formula	space group	functional	density of states within about 0.4 eV of the Fermi level [states/eV per atom]
cubic Cs2TaI6	#225	PBEsol	0.707